Within r2SCAN+U, Ni2IrO5 (P2_1/c) (remark: the magnetic order is undecided) is found to have a net magnetization of 0.0 μB per atom.
Within r2SCAN meta-GGA, BeB2O4 (Pmn2_1) is found to have a net magnetization of 0.0 μB per atom.
Li2BeCl4 (I-4) was studied in r2SCAN meta-GGA, where its net magnetization equals 0.0 μB per atom.
CrMoN2 (Pmn21) was studied in r2SCAN meta-GGA, where its net magnetization equals 0.0 μB per atom.
Within r2SCAN+rVV10, PdOsS3 (P2/m) is found to have a net magnetization of 0.0 μB per atom.
Zn2Al2PN5 (Cc) was studied in r2SCAN+rVV10, where its net magnetization equals 0.0 μB per atom.
Within r2SCAN meta-GGA, Ti4Fe7CuSn2Ge2 (Cmm2) is found to have a net magnetization of 0.1 μB per atom.
Ca2GaSnN3 (P-1) was studied in r2SCAN meta-GGA, where its net magnetization equals 0.0 μB per atom.
Within r2SCAN+U, NiIn2GeO6 (R3) (remark: the magnetic order is undecided) is found to have a net magnetization of 0.2 μB per atom.
Within r2SCAN+U, CuFeCrO3 (Cmcm) (remark: the magnetic order is undecided) is found to have a net magnetization of 0.7 μB per atom.
Gd2PdAuSe5 (C2/m) was studied in r2SCAN+rVV10 (remark: the magnetic order is undecided), where its net magnetization equals 0.0 μB per atom.
Within r2SCAN+rVV10, VSCl (P21/m) (remark: the magnetic order is undecided) is found to have a net magnetization of 0.7 μB per atom.
Th3Ga2S2 (R-3m) was studied in r2SCAN meta-GGA, where its net magnetization equals 0.0 μB per atom.
Within r2SCAN meta-GGA, Ti3RuGa2Ge3 (P1) is found to have a net magnetization of 0.0 μB per atom.
Within r2SCAN+U+rVV10, Bi2CuCoO6 (P1) is found to have a net magnetization of 0.0 μB per atom.
Y4Sc5Zr2Rh9B16 (P-6m2) was studied in r2SCAN meta-GGA, where its net magnetization equals 0.0 μB per atom.
Zn2InAsN4 (I-42m) was studied in r2SCAN meta-GGA, where its net magnetization equals 0.0 μB per atom.
Within r2SCAN meta-GGA, RaRhCuH6 (Pbcm) is found to have a net magnetization of 0.0 μB per atom.
Bi (I4_1/a) was studied in r2SCAN+rVV10, where its net magnetization equals 0.0 μB per atom.
Within r2SCAN+U+rVV10, CoInTeO5 (P-1) is found to have a net magnetization of 0.0 μB per atom.
Within r2SCAN meta-GGA, ordered Mg0.5Zn0.5MnSn (P4mm) is found to have a net magnetization of 1.2 μB per atom.
Within r2SCAN meta-GGA, Na7AgPd4Te7Se (Cm) is found to have a net magnetization of 0.0 μB per atom.
Sn2NbSiS6 (R-3m) was studied in r2SCAN+rVV10 (remark: the magnetic order is undecided), where its net magnetization equals 0.0 μB per atom.
Y2ScN3 (C2/m) was studied in r2SCAN meta-GGA, where its net magnetization equals 0.0 μB per atom.